Simulation summary

* β-Si3N4(0001) with 6.0 NH2 and 6.0 NH per nm², etch step (*N)2(*NH)SnF + HF(g) → (*N)2SnF2···*NH2 (HF adding across the Sn-N back bond (to *NH); Sn in place of the reacting Si atom), 1.50 nm² cell: r2SCAN+rVV10 (remark: the saddle may be that of another motion) computed electronic band gap of the thin slab in the transition structure, with surface states included 3.53 eV
* S substituting for Mo at the coincidence interface of tetragonal MoSi2(110) with Si-terminated 3C-SiC(111), A = 0.71 nm² per solute, coincidence lattice of 4:9 surface meshes, azimuthal rotation 0.1°, SiC strained by -2% and -2.3%: PBEsol (remark: the same calculation in r2SCAN missed its lab check; an idealized interface, with no sites tried inside the SiC) ΔW_sep per solute atom (Rice-Wang), solute on the MoSi2 fracture surface, negative for embrittlement -1.68 eV
* otherwise H-terminated Si(110), cell's unreacted Si-H bonds (8, held in place) around the step SiH2Cl2(g) → SiH2Cl* + Cl* (at two bonded surface atoms (bare Si and bare Si)), cell area 1.3 nm²: PBEsol Born charges (remark: not checked against measurements; the product may have lower forms; rough, from few k-points) post-reaction IR intensity summed over their stretching modes, with the field perpendicular to the surface 37 km/mol
* the gas-phase reaction Si(CH3)3(OCH3) + SiF(OSiH3)3 → SiF(CH3)3 + Si(OCH3)(OSiH3)3, second reactant: a molecular model of a fluoride; surface modeled: silica: ωB97X-D3(BJ) Si-F distance (new bond, first product) 1.62 Å, first-product Mayer bond order for the newly created Si–F bond 1.07, first product's Hirshfeld charge on silicon 0.45 e, interatomic distance R(Si-O) of the newly created bond in the second product 1.62 Å, second-product Mayer bond order for the newly created Si–O bond 1.24, Hirshfeld partial charge on Si at the reaction center of the second product 0.60 e